ullmannite-type IrSbSe: calculated and measured properties

### Lattice constant a
| source | value | notes |
|---|---|---|
| HSE | 6.189 Å | calculated |
| r²SCAN | 6.23 Å | calculated |
| measured | 6.184 Å | pyrite type, 298 K, ordered |

### Density
| source | value | notes |
|---|---|---|
| SCAN | 11 g/cm³ | calculated |
| GGA-PBE | 10.61 g/cm³ | calculated |
| r²SCAN | 10.8 g/cm³ | calculated |
| HSE | 11.01 g/cm³ | calculated |
| r2SCAN+D4 | 10.91 g/cm³ | calculated |
| r2SCAN+rVV10 | 10.92 g/cm³ | calculated |
| measured | 11.04 g/cm³ | pyrite type, 298 K, ordered, X-ray density |